First-principles data

Si(100)(2×1)-Cl, one Cl atop each dimer atom, etch step Cl(g) → Cl (on the site's own Si), with the surface's Ge-Si (the named bond) parted (the first reaction of Cl• near the Si-Ge back bond of (*Ge)(*Si)SiCl2; once the site has reacted with 1 Cl2; Ge in place of one of the site's Si neighbours), periodic surface cell, 1.18 nm² in area
functional: transition-state theory on HSE06-D3(BJ)//r²SCAN+rVV10
remark: this method missed its lab check on barriers; another bond may react more easily; includes the strain of a crowded layer; semilocal DFT tends to lower or remove radicals' barriers; the path was followed in a higher electronic state; the saddle may be that of another motion
log10 of the rate coefficient in s⁻¹ for crossing the activation barrier from the adsorbed state, 25 °C: 9.8
log10 of the rate coefficient in s⁻¹ for crossing the activation barrier from the adsorbed state, 250 °C: 10.8
log10 of the rate coefficient in s⁻¹ for crossing the activation barrier from the adsorbed state, 600 °C: 11.3

Mo [Im-3m], Ag impurity on the (110) surface, unreconstructed vicinal (5 4 -1) surface, steps along [1-11], terrace width 11.5 Å, one Ag atom per 8.1 Å of step length
functional: GGA-PBEsol
remark: not checked against measurements
energy gain on moving from the preferred terrace site to the preferred step site (positive if more stable at the step): 0.45 eV
step energy change Δβ per unit length (Ag moved from terrace to step): -55 meV/Å
log₁₀(θ_step/θ_terrace) for the most favorable step and terrace sites in the dilute Boltzmann limit at 25 °C: 7.6
log₁₀(θ_step/θ_terrace) for the most favorable step and terrace sites in the dilute Boltzmann limit at 200 °C: 4.8
log₁₀(θ_step/θ_terrace) for the most favorable step and terrace sites in the dilute Boltzmann limit at 400 °C: 3.4

vapor-phase ligand metathesis of BBr3 with Si2H6 giving BHBr2 and SiH3SiH2Br
functional: transition-state theory with Eckart tunneling on PBE0-D3(BJ)//ωB97X-D3(BJ)
remark: not checked against measurements
log10 rate constant (cm3 molecule-1 s-1, 100 °C, high-P limit): -23.5
log10 rate constant (cm3 molecule-1 s-1, 200 °C, high-P limit): -21.6
log10 rate constant (cm3 molecule-1 s-1, 300 °C, high-P limit): -20.3
log10 rate constant (cm3 molecule-1 s-1, 400 °C, high-P limit): -19.4

Ge-Si bond breaking by F⁻(aq) in SiGe modeled as a Ge(SiH3)(OH)2-SiH3 cluster, no further explicit waters, etchant at 1 mol/L, associative path
functional: LC-ωPBE-D3(BJ)/SMD//B3LYP-D4
remark: this method missed its lab check; with so few waters the separated reactants lie too high, so the etchant seems too reactive
G(reactant complex) − G(separated reactants) at 25 °C: -21.0 kJ/mol
ΔG‡(TS1) vs. separated reactants (Ge–F formation, 25 °C): -7.6 kJ/mol
relative free energy ΔG of the adduct IM1 at 25 °C (separated reactants taken as zero): -21.8 kJ/mol
ΔG(isolated reactants → transition state 2) for cleavage of the Ge–Si bond at 25 °C: 62.1 kJ/mol
G(INT2) − G(separated reactants) at 25 °C (bond broken, new group on the center): 56.8 kJ/mol
Gibbs free energy of TS3 (H transfer) relative to the separated reactants at 25 °C: 64.5 kJ/mol

TiSi2 [Fddd], C54 structure, axes b < a < c, in shear on (001) along [100], other stresses relaxed
functional: r²SCAN
strain normal to the shear plane at 21% shear strain: 1.7 %
strain normal to the shear plane at 24.5% shear strain: 2.7 %
strain normal to the shear plane at 26.2% shear strain: 3.2 %
strain normal to the shear plane at 28% shear strain: 3.7 %

amorphous SiO2 with 4.1 OH/nm², (cyclopentadienyl)tris(dimethylamido)hafnium adsorbed on a full inhibitor layer of butyl(dimethylamino)dimethylsilane (bound by SiMe2(nBu)(NMe2) + H* → SiC6H15* + C2H7N; 2.1 per nm²), 1.45 nm² of surface per supercell
functional: optB88-vdW//r²SCAN+rVV10
remark: not checked against measurements; one patch of a glass that a learned potential made; the slab has a lower form
adsorption energy for molecular (undissociated) adsorption, negative if favorable: -1.10 eV

β-Si3N4(0001) slab capped with 6.0 OH/nm² and 6.0 NH/nm², etch step (*N)2SiF2 + H2O(g) → (*N)SiF2(OH) + *NH (H2O breaking the Si-N back bond; once the site has reacted with 1 HF; the site also has a dative bond to *NH2), simulation box with 1.50 nm² in-plane area
functional: transition-state theory on RPBE//r²SCAN+rVV10
remark: r2SCAN+rVV10 missed its lab check on barriers; the surface is metastable, as it has a lower form
log10 reaction rate (s⁻¹ per free site, from gas, 1 Torr, 250 °C): -7.3
log10 reaction rate (s⁻¹ per free site, from gas, 1 Torr, 600 °C): -3.8
log₁₀[k(25 °C)/s⁻¹] for reaction from the adsorbed complex: -9.3
log₁₀[k(250 °C)/s⁻¹] for reaction from the adsorbed complex: -0.2
log₁₀[k(600 °C)/s⁻¹] for reaction from the adsorbed complex: 4.7

the gas-phase reaction AsF → As + F
functional: r²SCAN-D4//PBE0-D3(BJ)
enthalpy of bond dissociation at 298 K: 417.4 kJ/mol

Ir monomer on a pseudomorphic Ru monolayer supported on Ir(111)
functional: RPBE
remark: not checked against measurements; the added element's arrangement is assumed
adatom migration barrier for hopping in the most favorable direction: 0.522 eV

electron-impact dissociative attachment of IrClBr3 gas forming IrClBr2 and Br⁻
functional: r²SCAN-D4//ωB97X-D3(BJ)
remark: not checked against measurements; a ground state's spin is unsure
thermochemical threshold at 0 K: -1.33 eV

6-atom Mo cluster on the Al(111) surface, putative global minimum, unreacted with the surface
functional: GGA-PBEsol
remark: the same calculation in r2SCAN+rVV10 missed its lab check; rests on an intact structure that is metastable against reacting with the surface
average adatom–adatom binding energy per atom of the cluster, isolated-adatom reference (positive = attractive): 1.75 eV
energy to remove one atom from the cluster as an isolated adatom: 2.49 eV
formation energy per atom with respect to bulk metal: 1.72 eV
Eb/n relative to isolated gas-phase atoms (positive = bound): 5.40 eV
binding energy relative to separate adsorbed clusters of 4 and 2 atoms (positive if bound): 2.39 eV
binding energy relative to separate adsorbed clusters of 3 and 3 atoms (positive if bound): 2.09 eV

aqueous conversion of [La(OH)(H2O)7]²⁺ (dodecahedral, singlet) to [La(OH)(H2O)6]²⁺ (pentagonal bipyramidal, singlet), atom balance closed with H2O(liq)
functional: ωB97M-V/SMD//B3LYP-D4 with 12 explicit outer waters and a learned potential's vibrations
remark: not checked against measurements; unsure by about 10 kJ/mol
standard Gibbs free energy change at 25 °C: 14.0 kJ/mol